Calculated properties

formula  space group  case  method  remark  result
beta-Si3N4  P63/m  C on Si's site next to C on Si's site, net spin 0 μB at charge 0 and 1 μB at charge -1, in a metastable form at charge -1  DFT-HSE06  one charge is never the lowest (negative U); the pair isn't bound at some charges; such values missed their lab check  PL FWHM (0 K, electron capture, initial charge 0) 0.56 eV; emission FWHM at 0 K for hole capture in charge state -1 0.81 eV
GaAs  No. 216  As-core undissociated 60° dislocation with Cr on the Ga site,, Burgers vector 1/2⟨110⟩, line along ⟨110⟩, glide plane (111), core structure: glide set, with a 5/7 ring and a single period, one defect per 16.0 Å of line  dielectric-dependent r2SCAN hybrid on r2SCAN geometries  the same calculation in r2SCAN missed its lab check in Si  binding energy to the dislocation (positive = attractive) for a mid-gap Fermi level, charge state 0 at the core and -1 in the bulk 0.98 eV
ordered Mg$_{0.75}$Cd$_{0.25}$Te  No. 215  Bi$_{Te}$, chemically ordered alloy  DFT-HSE06  not checked against measurements  ZPL of the conduction-band-to-defect transition (initial charge state 0) 1.62 eV; relaxation energy for electron capture in charge state 0 0.46 eV; mean phonon energy ħω for electron capture at q = 0 25 meV; lower bound on the Huang–Rhys factor S for electron capture in charge state 0 18.6; classical energy barrier to non-radiative electron capture by the defect in charge state 0 0.73 eV; photoluminescence peak energy for radiative recombination of a conduction-band electron with the defect in charge state 0 1.16 eV
a-Ga-Zn-O (cation ratio Ga:Zn = 1:1)  -  Ga atom (with a share of the trapped electrons; neighbours O at 1.82 and 1.89 Å; nearest metal Ga at 2.43 Å; 1.2 Å from the defect) at an O vacancy (charge 0; the missing O was bonded to 2 Ga and 1 Zn; nearest metals Ga at 1.2 Å, Ga at 1.7 Å, Zn at 2.7 Å, Ga at 3.1 Å and Zn at 3.3 Å)  DFT-r2SCAN  such values missed their lab check; a learned potential made the glass  NQCC C_Q for Ga-71 54.1 MHz; quadrupolar asymmetry 0.70
amorphous In-Ga-Zn oxide (In:Ga:Zn = 1:4:1)  -  O atom (bonded to 3 Ga; 3.63 Å from the defect) at an O vacancy holding one H (charge -1; as H on metal; the missing O was bonded to 2 Ga and 1 Zn; nearest metals Zn at 1.6 Å, Ga at 1.7 Å, Ga at 1.9 Å, Ga at 3.2 Å and Ga at 3.2 Å)  LAK on r2SCAN geometries  such values missed their lab check; a learned potential made the glass; metals trap two of the electrons, and in HSE06 such forms are almost never as stable as charge +1  ¹⁷O quadrupole coupling C_Q (eQV_zz/h) 4.84 MHz
gaseous AlH3(PMe3)  -  name: trihydrido(trimethylphosphine)aluminium  binary-encounter-Bethe (BEB) theory on Hartree-Fock orbitals with an ωB97M-V threshold  this method missed its lab check  maximum total electron-impact ionization cross section 16.2 Å²
low-density amorphous InGaZnO$_4$ (4.75 g/cm³)  -  O atom (neighbours Ga at 1.85 Å (which has 4 O), In at 2.11 Å (5 O), In at 2.12 Å (6 O)), quenched, defect-free, sample ID 8, 1 eV broadening applied, energy calibrant: measured ZnO peak  r2SCAN with half a core hole  not checked against measurements; a learned potential made the glass  O K-edge σ$_{abs}$ at peak 1 of 2 0.83 Mb; O K-edge XAS peak cross-section (peak 2 of 2) 1.01 Mb
adlayer of hfac on Ir(100)  -  1.86 nm² cell, hfac: hexafluoroacetylacetonate  rev-vdW-DF2  a forced packing, past saturation  work function of the adsorbate-covered surface at 3.2 per nm² 6.52 eV; q$_{Bader}$ per adsorbate (average, 3.2 nm⁻²) -0.74 e; work function of the adsorbate-covered surface at 3.8 per nm² 6.43 eV; q$_{Bader}$ per adsorbate (average, 3.8 nm⁻²) -0.75 e
corundum (Al$_2$O$_3$)  -  nearest-neighbor Cu$_{i}$–Zn$_{Al}$ pair, charge +1, spin 1/2, about C1 symmetry, nucleus: Al with 6 O at 1.83 to 1.97 Å and 1 Cu at 2.28 Å, 2.28 Å from the atom with the most spin  DFT-HSE06  the isotropic part lacks core polarization  principal ²⁷Al hyperfine coupling of smallest magnitude -3.21 MHz; ²⁷Al principal hyperfine constant A$_{ii}$ (middle in magnitude) -5.72 MHz; ²⁷Al principal hyperfine constant A$_{ii}$ (largest in magnitude) -6.25 MHz
bare GaN(10-10)  -  ordered monolayer of the phosphonic acid C4H11O3P (R-PO(OH)2 → RPO3H* + H*, R = butyl, H* on a surface anion), 4.06 molecules per nm², 2 per cell  rev-vdW-DF2  this kind of calculation missed its lab check; such changes were mostly too negative; protons moved, so the layer isn't quite the equation's product  change in work function after coating, taken as the vacuum-level step with band bending neglected 0.41 eV
Ti(N(CH3)2)2Cl2 adsorbed on Si-terminated C49-TiSi2(021) (axes a < c < b)  -  -  rev-vdW-DF2  some starts fell apart, so it may be short-lived  change in zero-point energy upon adsorption 0.08 eV; net Bader charge of the adsorbate -0.96 e; ΔΦ upon adsorption (1 adsorbate per 1.36 nm²) -0.57 eV; highest adsorbate normal-mode frequency (harmonic approximation) 3018 cm^-1
gas-phase protolysis NbCp(CO)4 + CH3OH → Nb(CH3O)(CO)4 + CpH  -  -  ωB97M-V//ωB97X-D3(BJ)  this method missed its lab check on activation energies; the saddle lies below the separated products  H(TS) − H(separated reactants) at 298 K on the singlet (S = 0) surface 128.2 kJ/mol
adsorbate-free GaAs(110)  -  reaction Ga(CH3)3(g) → Ga(CH3)2* + CH3* (dissociative adsorption; Ga(CH3)2 goes to the Bi atom and CH3 to the Ga atom) at two bonded surface atoms (bare Ga and bare Bi), 1.35 nm² slab cell  ωB97M-V//r2SCAN+rVV10  r2SCAN+rVV10 missed its lab check on barriers; a barrierless path may exist  forward activation energy, maximum minimum-to-transition-state rise 0.23 eV; apparent barrier referenced to separated reactants -0.41 eV; activation energy of the reverse reaction 0.65 eV; effective energy barrier (largest climb from any state to any later state on the path) 0.23 eV
gaseous Co(EtCp)(OH)⁻  -  triplet, anion of: (ethylcyclopentadienyl)(hydroxo)cobalt  ωB97X-D3(BJ)  -  ZPE 4.098 eV
4H-SiC  No. 186  Ta$_{i}$, 4H polytype, charge +2, spin 1/2, about Cs symmetry, nucleus: C with 4 Si at 1.84 to 1.89 Å, 3.96 Å from the atom with the most spin, mean of 2 alike  PBEsol on HSE06 geometries  -  ¹³C isotropic hyperfine parameter a$_{iso}$ 19.1 MHz; dipolar ¹³C hyperfine coupling constant T (A∥ = a$_{iso}$ + 2T) 1.39 MHz; Voronoi atomic spin population ρ 0.014 electrons
baddeleyite (ZrO$_2$)  -  nearest-neighbor Mg$_{Zr}$–Ge$_{Zr}$ pair, charge -1, spin 1/2, about C1 symmetry, nucleus: O with 3 Zr at 2.12 to 2.16 Å and 1 O at 2.14 Å, 2.14 Å from the atom with the most spin  DFT-HSE06  this charge is never the stable one  PAW-sphere p spin population of the atom 0.344 electrons
reaction Ru(Me-amd)2(CO)2* → Ru(Me-amd)2(CO)* + CO* on Ru(10-15) precovered with 11.8 H per nm²  -  1.69 nm² cell, Me-amd: N,N'-dimethylacetamidinate  harmonic transition-state theory on optB88-vdW//rev-vdW-DF2  the same calculation in rev-vdW-DF2 missed its lab check on clean surfaces' barriers; any barrier to entering the layer is left out; DFT didn't follow the whole path; may be too fast, as any rise to the separated fragments isn't counted  log10 of the reactive sticking coefficient at 300 °C, neglecting site blocking by the layer 0.0
a-In-Zn-O (cation ratio In:Zn = 2:1)  -  O atom (bonded to 2 In and 2 Zn; 3.14 Å from the defect) at an O vacancy holding one H (charge +1; as H on metal; the missing O was bonded to 2 In and 2 Zn; nearest metals Zn at 2.2 Å, Zn at 2.3 Å, In at 2.3 Å, In at 2.6 Å and In at 3.0 Å)  LAK on r2SCAN geometries  such values missed their lab check; a learned potential made the glass  ¹⁷O quadrupole coupling C_Q (eQV_zz/h) 1.48 MHz
amorphous In-Ga-Zn oxide (In:Ga:Zn = 1:3:6)  -  Ga atom (bonded to 4 O; 2.89 Å from the defect) at interstitial H (charge -1; as H on metal; nearest metals Zn at 1.6 Å, Zn at 1.9 Å, Zn at 2.7 Å, Ga at 2.9 Å and Zn at 3.3 Å)  HSE06 on r2SCAN geometries  such values missed their lab check; a learned potential made the glass; usually not the lowest form at this charge; includes a lasting rearrangement of the glass  NQCC C_Q for Ga-71 17.3 MHz
reaction Ta((CH3)3CN)(N(CH3)2)2(NH2)* → Ta((CH3)3CN)(N(CH3)2)2* + NH2* on N-terminated ε-TaN(10-11)  -  -  rev-vdW-DF2  this method puts whole depositions too far uphill  energy of reaction with all species adsorbed separately -1.09 eV
OH-covered monoclinic HfO$_2$($\bar{1}$11) (2.3 terminal OH nm⁻², 2.3 bridging OH nm⁻²)  -  band of the antisymmetric Ru-C stretch of CH bonded to two C and Ru (one mode per cell) at the reacting site after the step O-H* + Ru(EtCp)(dmpd) → O-Ru(EtCp)* + Hdmpd (dmpd = 2,4-dimethylpentadienyl), lateral cell size 1.3 nm²  rev-vdW-DF2  such values missed their lab check in r2SCAN+rVV10; the product may have lower forms  harmonic wavenumber 463 cm^-1
InP  -  nearest-neighbor V$_{P}$–Sn$_{In}$ pair, lowest-energy structure taken separately for each charge  DFT-r2SCAN  -  lowest principal value of the force dipole tensor at defect charge q = +2, Fermi level at the top of the valence band (positive when it dilates the crystal) 2.6 eV; middle eigenvalue of the elastic dipole tensor, charge state +2, E$_F$ at the valence band maximum (positive for lattice expansion) 2.9 eV; most positive principal value of the elastic dipole tensor for charge state +2, Fermi level pinned at the VBM (positive for an expansive defect) 2.9 eV
amorphous indium gallium zinc oxide with an atomic ratio of In:Ga:Zn = 2:1:2  -  O atom (neighbours Zn at 1.99 Å (which has 4 O), In at 2.06 Å (5 O), In at 2.14 Å (6 O)), quenched, defect-free, sample ID 4, 1 eV broadening applied, energy calibrant: measured ZnO peak  r2SCAN with a full core hole  such values missed their lab check; a learned potential made the glass  oxygen K-edge XAS onset (0.25 Mb cross-section threshold) 531.07 eV; centroid energy of the O K-edge absorption spectrum between 528 and 548 eV 538.19 eV; O K-edge XANES peak energy (peak 1 of 4) 532.3 eV; O K-edge absorption peak energy (2nd of 4 peaks) 534.8 eV; energy of the 3rd of 4 absorption maxima at the oxygen K edge 538.6 eV; O K-edge XANES peak energy (peak 4 of 4) 542.7 eV
H$_3$O⁺-assisted cleavage of the Ge–Si bond by HF in water for the Ge(OH)$_3$-SiH$_3$ cluster model of SiGe  -  explicit solvation by 3 extra waters, 1 molar etchant in preassociated form, associative channel  B3LYP-D4/C-PCM  this method missed its lab check; ωB97M-V's barriers for Ge and SiGe are far above those from measured etch rates  ΔG(lower → upper point) at T = 25 °C using the barrier-determining pair from ωB97M-V 209.3 kJ/mol